| Compound | Space group | Case | Method | Remark | Result |
|---|---|---|---|---|---|
| Sn$_3$Zn$_2$SeTe$_4$ | R3m | - | rMS-RPBEl | - | calculated band gap 0.00 eV |
| Sc$_3$CoGa$_3$Ge$_2$ | P$\bar{6}$2m | uniaxial strain ∥ [1$\bar{1}$00]: +0.75% | DFT-PBEsol | - | DOS near E$_F$ (about ±0.2 eV) 0.308 states/eV per atom; energy relative to the unstrained structure 0.473 meV atom⁻¹; uniaxial stress σ (positive in tension) 1.194 GPa |
| Hg$_4$P$_6$N$_{12}$O | I$\bar{4}$3m | - | PET-OMat-S (machine-learned potential) | - | polycrystalline P-wave velocity 6.027 km s⁻¹; polycrystalline transverse sound velocity 3.124 km s⁻¹; Debye temperature from elastic constants 439.7 K |
| C$_6$H$_{12}$Se$_2$ | P$\bar{1}$ | pressure: 0.5 GPa | rVV10 | - | calculated smallest valence-to-conduction band gap at the same k-point 1.718 eV |
| Ni12AlSi3 | P4/mmm | +3% uniaxial strain along [001] | DFT-HSE06 | - | calculated band gap 0.00 eV |
| Ti$_2$Cr$_2$CN$_3$ | Cmm2 | uniaxial strain ∥ [001]: +0.5% | PBEsol+DMFT | - | max. long-lived d moment (PM state) 2.490 μ_B; largest instantaneous d-shell magnetic moment 2.865 μ_B |
| HfCr$_2$N | Immm | - | PET-OMat-S (machine-learned potential) | - | arithmetic mean of the Voigt and Reuss shear moduli 58.94 GPa; Young's modulus E in the Hill approximation 155.0 GPa; highest Γ-point phonon frequency of the simulation cell 722.6 cm^-1; E − E(Cmmm ordering) 105.4 meV atom⁻¹; VRH Poisson's ratio 0.315; polycrystalline P-wave velocity 4.848 km s⁻¹ |
| WPtS$_3$Se | P3m1 | - | DFT (LDA) | - | DOS near E$_F$ (about ±0.2 eV) 0.159 states/eV per atom |
| Ca$_3$HfMoO$_7$ | I4mm | - | DFT-PBEsol | - | ΔE$_f$ -2.89 eV per atom |
| La2RhPdB2N2 | C222 | - | DFT-HSE06 | doubtful: it includes the strain energy of another functional's geometry | ΔE$_f$ -1.17 eV per atom |
| PbZn4Se5 | I-4m2 | - | optB88-vdW | - | average electron effective mass 0.47 mₑ |
| ZrV$_2$Te$_4$ | C2/m | lattice parameters set to TiV$_2$Te$_4$ values | PBEsol+DMFT | - | max. long-lived d moment (PM state) 1.965 μ_B; largest instantaneous d-shell magnetic moment 2.554 μ_B |
| C$_{24}$H$_{16}$F$_4$I$_2$N$_2$ | P$\bar{1}$ | ε = +2.4% along [010], all other strain components zero | HSE06+D3(BJ) | doubtful | average electron effective mass 6.08 mₑ |
| LiMnPO | Pmma | - | BEEF-vdW | - | magnetic moment 0.00 μ_B/atom |
| Ca$_4$Ag$_3$Ge | R$\bar{3}$m | uniaxial strain ∥ [11$\bar{2}$0]: -1.6% | DFT-PBEsol | - | DOS near E$_F$ (about ±0.2 eV) 0.423 states/eV per atom; energy relative to the unstrained structure 1.331 meV atom⁻¹; uniaxial stress σ (positive in tension) -1.090 GPa |
| AgSn2InTe4 | Imma | Imma order with 46% unlike pairs | DFT-r2SCAN | - | ΔE$_f$ -0.25 eV per atom |
| Co$_2$Ag$_3$Al$_2$ | C2/m | ε$_{biax}$ = -1.6% in the (001) plane | DFT-r2SCAN | - | calculated band gap 0.00 eV |
| Sn$_3$HfS$_3$Se$_5$ | P3m1 | ε$_{biax}$ = -1% in the (0001) plane | HLE17 | - | median optical excitation energy 4.717 eV |
| Li$_4$IrO$_4$ | I4/m | - | DFT-HSE06 | not the ground state | incompressibility 68 GPa |
| LuCl$_3$ | P6$_3$/m | - | HSEsol | - | calculated smallest valence-to-conduction band gap at the same k-point 5.083 eV |
| PuGa2 | P6/mmm | +1.5% biaxial strain in the (11-20) plane | DFT (LDA) | - | magnetic moment 1.80 μ_B/atom |
| Ca$_4$Zr$_4$O$_{11}$ | Amm2 | - | DFT-HSE06 | - | ΔE$_f$ -3.25 eV per atom |
| Sr4RhAg3 | R-3m | on the lattice of Ca4RhAg3 | DFT-r2SCAN | - | calculated band gap 0.00 eV |
| NiTaNb$_2$W$_4$ | C2/m | - | DFT-r2SCAN | - | DOS near E$_F$ (about ±0.2 eV) 0.785 states/eV per atom |